Computed values

Ti2GaC (0001) [P6_3/mmc] deposited on CaSb2O6 (10-11) [P-31m] was studied in r2SCAN+rVV10 (remark: this method failed a lab check: work of separation), where its work of separation per unit area equals 5.11 J/m². the Nb (110)/rock salt-type BaO (001) interface was studied in r2SCAN+rVV10 (remark: this method failed a lab check: a work of adhesion's change between two substrates), where its interface separation energy equals 1.30 J/m², its work of adhesion W_ad (at most 2γ_metal) equals 1.30 J/m² and its contact angle equals 118 °. Within r2SCAN+rVV10, Ce(001) on LiF(110) (rock salt structure) (remark: this method failed a lab check: a work of adhesion's change between two substrates) is found to have an interface separation energy of 0.690 J/m², a work of adhesion W_ad (at most 2γ_metal) of 0.688 J/m² and a contact angle of 122 °. Within r2SCAN+rVV10, Fm-3m NaCl(100) on R3m MoS2(0001) is found to have a work of separation per unit area of 0.247 J/m², a shortest nearest-neighbor distance across the interface of 3.56 Å and an interface dipole potential step ΔV of 0.0597 eV. Within r2SCAN+rVV10, NaCl (100) [Fm-3m] deposited on RbTbS2 (10-11) [R-3m] is found to have a work of separation per unit area of 0.245 J/m², a shortest nearest-neighbor distance across the interface of 2.76 Å and an interface dipole potential step ΔV of 0.525 eV. Within r2SCAN+rVV10, WC (10-10) [P-6m2] deposited on Ti3AlC (100) [Pm-3m] is found to have a work of separation per unit area of 4.41 J/m², a shortest nearest-neighbor distance across the interface of 2.21 Å and a contact potential V_c of 1.57 eV. P63/mmc Ru(10-10) on I41/a BaWO4(001), fit 2 was studied in r2SCAN+rVV10 (remark: this method failed a lab check: work of separation), where its work of separation per unit area equals 1.14 J/m². ZnF2 (100) [P4_2/mnm] deposited on BeO (11-20) [P6_3mc] was studied in r2SCAN+rVV10, where its work of separation per unit area equals 1.29 J/m², its shortest nearest-neighbor distance across the interface equals 1.59 Å and its interface dipole potential step ΔV equals -0.114 eV.